Computed values

formula & system & functional & result \\
\hline
gaseous MoPhCl5 & name: pentachloro(phenyl)molybdenum & ωB97M-V//ωB97X-D3(BJ) & Mo 4d component of the MO hosting the attached electron after geometry relaxation of the anion 66 %; Cl 3p component of the MO hosting the attached electron after geometry relaxation of the anion 28 %; root-mean-square radius of the excess electron's orbital at the optimized anion geometry 1.7 angstrom \\
gaseous Mo(EtCp)(CO)(NO) & name: carbonyl(ethylcyclopentadienyl)(nitrosyl)molybdenum & ωB97M-V//ωB97X-D3(BJ) & Mo 4d component of the MO hosting the attached electron after geometry relaxation of the anion 59 %; C 2p component of the MO hosting the attached electron after geometry relaxation of the anion 23 %; O 2p component of the MO hosting the attached electron after geometry relaxation of the anion 14 %; root-mean-square radius of the excess electron's orbital at the optimized anion geometry 1.7 angstrom \\